DFT results

Compound & Case & Functional & Remark & Zr-91 spin-dipolar hyperfine constant A$_{dip}$ (A∥ = A$_{iso}$ + 2A_dip) [MHz] \\
\hline
monoclinic ZrO$_2$ & zirconium-site rhodium, charge -2, spin 1/2, about C1 symmetry, nucleus: Zr with 7 O at 1.98 to 2.27 Å, 3.26 Å from the atom with the most spin & DD-PBE0 on HSE06 geometries & hardly checked against measurements for such a metal; this charge is never the stable one; the isotropic part lacks core polarization & 0.33 \\